DFT results

## pyrite-type SiN₂, copper-on-silicon substitution, 1 in 8
LDA results
remark: doubtful: it includes the strain energy of another functional's geometry
substitution energy: 5.63 eV

## Ta₃Si₅C₈ [No. 6], antimony-on-silicon substitution (site 4 of 5), 1 in 10
r2SCAN results
lattice parameter along the a axis: 5.607 Å
unit-cell parameter b: 3.172 Å
cell length c: 10.89 Å
average distance from the dopant site to its 4 nearest neighbors: 2.327 Å
ΔV_atom/V_atom: 2.201 %

## Co2PtNi3 [R-3m]
EAM (force field) results
polycrystalline shear modulus in the Voigt-Reuss-Hill approximation: 68.91 GPa
Young's modulus (Voigt–Reuss–Hill average): 185.4 GPa
C11: 295.1 GPa
C12: 168.6 GPa
C13: 132.3 GPa
C33: 344.9 GPa

## ScTiIrNi(110) slab [No. 216], 6.6 Å film
HISS+SOC results
work function Φ: 4.01 eV

## Mg₂IrSi₂(100) slab [No. 127], 15.5 Å film
PBEsol results
density of states within about 0.2 eV of the Fermi energy: 0.383 states/eV per atom

## MgPb₄S₄Se [No. 12]
r2SCAN+rVV10 results
calculated maximum gap around the Fermi energy: 0.806 eV
calculated occupied-unoccupied gap: 0.806 eV

## V₂Pt₃ [No. 139], neutral interstitial carbon atom, 25-atom cell
r2SCAN results
maximum change in position of a host atom: 0.231 Å

## MnAlF₅ [No. 63], copper-on-manganese substitution, 1 in 6
HSE06 results
calculated maximum gap around the Fermi energy: 3.054 eV
calculated occupied-unoccupied gap: 2.575 eV
total spin magnetic moment of the cell: 26 Bohr magnetons
max. atomic spin moment m_s: 4.396 Bohr magnetons